Computed values

At the RPBE ΔSCF on r2SCAN+rVV10 geometries level, a surface Ru atom (bonded to O and 9 Ru, and to Cl of the adsorbate; 1.1 Å below the adsorbate-free surface's top heavy atom; one of 2 alike) beside the adsorbed product of the step HfCl4 → HfCl3* + Cl* on (2×2)-O/Ru(0001) (0.25 ML, hcp hollow) (adsorbate coverage of 0.99 per nm²) (remark: its lab check passed, but had no case like this; the product may have lower forms) shows a core-level Ru 3d5/2 binding energy (from the Fermi level, calibrated to one measured line) of 280.09 eV and a core-level Ru 3d5/2 binding-energy shift (relative to the substrate's own line) of 0.09 eV.